compound & symmetry & case & theory & remark & result \\
\hline
Au-Cu-Sn compound AuCu$_{3}$Sn$_{4}$ & P$\bar{3}$m1, No. 164 & - & r2SCAN meta-GGA & - & density of states within about 0.4 eV of the Fermi level 0.316 states/eV per atom \\
CoPd2Ni & Pmm2 & (110) surface, 6.4 Å film & MACE-MPA-0 (machine-learned potential) & - & surface energy 1.50 J/m² \\
B2NP & P3m1 & (11-20) surface, 7.2 Å film & GGA-PBEsol & - & electron affinity 3.98 eV \\
Sn3PbO4 & - & sheet & PBE+D3(BJ) & doubtful & electron affinity 2.55 eV \\
O'3-NaNiO2 & C2/m & (100) surface, 7.5 Å film & GGA-PBEsol & doubtful & density of states within about 0.2 eV of the Fermi level 0.339 states/eV per atom; spin polarisation near the Fermi level -60.10 % \\
indium scandium zinc oxide (InScZnO$_{4}$) & R3m, No. 160 & (11$\bar{2}$0)-oriented surface, 5.1 Å thick film & GGA-PBEsol & - & surface energy 1.19 J/m² \\
Cu-Al compound CuAl$_{3}$ & P4/mmm, No. 123 & (1 1 0)-oriented surface, 9.8 Å thick film & GGA-PBE & - & calculated band gap 0.00 eV \\
ordered Zr$_{0.25}$Ti$_{0.75}$O$_{2}$ & C222, No. 21 & sulfur-on-oxygen substitution (site 2 of 3), 1/24 substitution & GGA-PBE & - & lattice constant a 5.508 Å; lattice constant b 10.05 Å; lattice constant c 5.526 Å; mean distance from the doped site to its 3 nearest neighbours 2.391 Å; change in volume per atom 2.882 % \\
C1 N2 Sn1 Ti2 & P3m1, No. 156 & neutral tin antisite on the titanium site (next to 6 N), supercell of 24 atoms & GGA-PBEsol & - & density of states within about 0.4 eV of the Fermi level 0.285 states/eV per atom \\
Zn4SiGe3N8 & P1 & - & GGA-PBE & - & hole mass (harmonic mean over directions) 1.171 m_e; shear modulus (Hill average) 77.52 GPa; Young's modulus (Hill average) 199.1 GPa; highest zone-centre vibration of the computed cell 807.1 cm⁻¹; energy of mixing from ZnGeN2 and ZnSiN2 in the P21/c structure 3.727 meV/atom; Poisson's ratio (Hill average) 0.284 \\
rock-salt nickel hydride(0 0 1) surface & - & 5.5 Å thick film & MACE-MPA-0 (machine-learned potential) & - & surface energy 2.37 J/m² \\
Ru-Pt compound Ru$_{3}$Pt & Pm$\bar{3}$m, No. 221 & (1 1 1)-oriented surface, 8.8 Å thick film & GGA-PBEsol & - & density of states within about 0.2 eV of the Fermi level 1.323 states/eV per atom \\